DFT results

Within DFT (LDA), hexagonal Cd2S3Zn (P6_3mc) is found to have a calculated lowest direct band-gap energy E_dir of 1.011 eV.

Within hybrid DFT (HSE06), monoclinic AsCl2IZn3 (Pm) is found to have a calculated lowest direct band-gap energy E_dir of 2.262 eV.

Within GW (G0W0 from LDA), tetragonal LiRbS (P4/nmm) is found to have a calculated lowest direct band-gap energy E_dir of 4.642 eV.

trigonal Mo2Se2Te4W (P3m1) was studied in hybrid DFT (HSE06), where its calculated lowest direct band-gap energy E_dir equals 0.868 eV.

rhombohedral AlIn5P6 (R3) was studied in hybrid DFT (HSE06), where its calculated lowest direct band-gap energy E_dir equals 1.817 eV.

Within HSE06+D3, trigonal Hf2S6Ti (P-3m1) (under biaxial strain of +2% in the (0001) plane) is found to have a calculated lowest direct band-gap energy E_dir of 1.396 eV, an elastic strain energy of 8.507 meV per atom and a mean in-plane stress (negative in compression) of 3.204 GPa.

tetragonal HfO6ScTa (P4_2nm) (uniaxially strained by +3% along [100]) was studied in DFT (r2SCAN), where its calculated lowest direct band-gap energy E_dir equals 4.049 eV.

Within r2SCAN+D3(BJ), rhombohedral AlBGa2P4 (R3m) (under biaxial strain of -1.5% in the (11-20) plane) is found to have a calculated lowest direct band-gap energy E_dir of 1.047 eV.

tetragonal AsBSi2 (I-42d) (under biaxial strain of -0.75% in the (001) plane) was studied in PBE0 (remark: doubtful), where its calculated lowest direct band-gap energy E_dir equals 1.274 eV.

Within HISS+SOC, orthorhombic CdHgMgS3 (Imm2) is found to have a calculated lowest direct band-gap energy E_dir of 2.431 eV.

Li3Ta2NbO9 (Cmmm) was studied in r2SCANh, where its calculated lowest direct band-gap energy E_dir equals 3.663 eV.

Within r2SCANh, orthorhombic As2B2In3P3 (Imm2) is found to have a calculated lowest direct band-gap energy E_dir of 0.748 eV.